First-principles data

Q: What does r²SCAN+rVV10 with its own Born charges and ε∞ give for perovskite SrZrO3 ((111) film at -2% biaxial strain, space group P21/c, pseudocubic axes a ≤ b ≤ c, single domain at 0 K and fixed strain) (remark: not checked against measurements)?
A: The static dielectric constant along a is 29.2, the total (electronic + ionic) dielectric constant along b is 28.5 and the static dielectric constant along c is 28.5.

Q: What does r²SCAN+rVV10 with PBEsol's Born charges and ε∞ give for PbHfO<sub>3</sub> with the perovskite structure (sp. gr. R3c, zero-stress lattice held fixed, one domain at 0 K, pseudocubic a, b, c from shortest to longest) (remark: not checked against measurements; the cell is polar, so this may be a frozen ferroelectric's response)?
A: The static dielectric constant along a is 83.9, the total (electronic + ionic) dielectric constant along b is 83.9 and the static dielectric constant along c is 84.9.

Q: What does r²SCAN+rVV10 with its own Born charges and ε∞ give for the 8-formula-unit anatase TiO<sub>2</sub> cell containing 2 Al_Ti and 1 oxygen vacancy (V_O) (lowest arrangement found, (001) film at 0% biaxial strain, space group P-1, the ideal anatase cell's axes a ≤ b, single domain at 0 K and fixed strain) (remark: this method missed its lab check; the anatase cell is partly reconstructed)?
A: The static dielectric constant along a is 15.1, the total (electronic + ionic) dielectric constant along b is 20.7 and the static dielectric constant along c is 17.7.

Task: estimate the r²SCAN+rVV10 with its own Born charges and ε∞ result for BaSnO<sub>3</sub> with the perovskite structure (stress-free, space group Pm-3m, pseudocubic axes a ≤ b ≤ c, single domain at 0 K and fixed strain).
Answer: static dielectric constant along a 18.0, total (electronic + ionic) dielectric constant along b 18.0 and static dielectric constant along c 18.1